Simulation summary

crystal; symmetry; system; functional; wavenumber of the lowest-lying optical phonon at the Brillouin zone centre (negative if imaginary) [cm^-1]
ScYAl2O6; P-3m1, No. 164; -; SevenNet-l3i5+D3(BJ) (machine-learned potential); 120.3
Cr2FeN; P63/mmc; -; PET-OMat-S (machine-learned potential); 46.43
Nb4Zn3; P6/mmm; -; PET-OMAD-S (machine-learned potential); 123.1
CS2; Cmce, No. 64; at 2 GPa; rVV10; 56.54
NbMoSe4; Pm, No. 6; -; rVV10; 89.47
CuIn2BiSe2; I-4m2, No. 119; -; GGA-PBEsol; 17.84
Nb6MnTl; Pm-3, No. 200; -; GGA-PBEsol; 111.8
Cd4Sn3Se2Te5; R3m, No. 160; -; PET-OMat-S (machine-learned potential); -38.39
Sc3PdNi2; P4/mmm, No. 123; -; HSE; 82.92
AgCu2Sn4; R-3m, No. 166; -; GGA-PBEsol; 57.94
ScNi2TaO6; R3, No. 146; -; GGA-PBEsol; 150.8
ordered Ge0.75Si0.25; P2_1/m, No. 11; +1% biaxial strain in the (001) plane; DFT-LDA; 59.33
Zr8Cr; I4/mmm, No. 139; -; MACE-MPA-0 (machine-learned potential); -39.88
RuCuC5N6O; I4mm; -; PET-OMat-S (machine-learned potential); 38.17
beta-InSe; -; +2% uniaxial strain along [0001]; r2SCAN+D3(BJ); 14.09
TiCu2Al; P4/mmm, No. 123; -; HSE; 139.5